DFT results

PET-OMat-S (machine-learned potential) predicts that Hf$_{6}$SnGeN$_{2}$ (Amm2) (m/n superlattice, m = 1, n = 1) has an E$_{form}$ of -1.0 eV per atom.
HSE06 gives HfTiW$_{4}$N$_{2}$ (hafnium titanium tungsten nitride) (P4mm) (m/n superlattice, m = 1, n = 1) an E$_{form}$ of -0.8 eV per atom.
BEEF-vdW predicts that SrCaPd4Al2 (P21/m) (2 + 2 superlattice) (remark: doubtful: it includes the strain energy of another functional's geometry) has an E$_{form}$ of -0.7 eV per atom.
PBEsol predicts that CsRbAgCuTe$_{2}$ (P3m1) (m/n superlattice, m = 1, n = 1) has an E$_{form}$ of -0.5 eV per atom.
r2SCAN predicts that intermetallic LaAg$_{2}$Al$_{2}$ (I4/mmm) has a length of lattice vector a of 4.530 Å, a lattice parameter c of 10.46 Å, a density of 6.320 g/cm^3, an average nearest-neighbour interatomic distance of 2.767 Å and a mean interatomic distance between aluminum and its 5 nearest neighbouring atoms of 2.616 Å.
MVS gives CaLaTeSe (P4mm) (4 + 4 superlattice) a DOS near E$_{F}$ (about ±0.4 eV) of 0.396 states/eV per atom.
HSE06 predicts that BaLaCuSe$_{3}$ (barium lanthanum copper selenide) (P2$_{1}$/m) has a computed bandgap energy of 1.7 eV.
r²SCAN-L predicts that intermetallic VWNi$_{8}$ (Pmmm) (m/n superlattice, m = 1, n = 1) (remark: doubtful: the average over energy may be far from the value at the Fermi level itself, and can even change the other way) has a DOS near E$_{F}$ (about ±0.4 eV) of 1.403 states/eV per atom.
PBEsol predicts that intermetallic TaFe$_{4}$Zn (F$\bar{4}$3m) has a volume of 12 Å³ per atom.
PBEsol gives NiPdSi (nickel palladium silicide) (P4/nmm) an E$_{form}$ of -0.7 eV per atom.
r2SCAN gives Cs4Cd4P2BiSb (P4mm) (1 + 1 superlattice) a volume of 34 Å³ per atom.
PBEsol predicts that intermetallic TiMnV$_{4}$Mo$_{2}$ (Pmmn) (m/n superlattice, m = 2, n = 2) has a computed bandgap energy of 0.0 eV.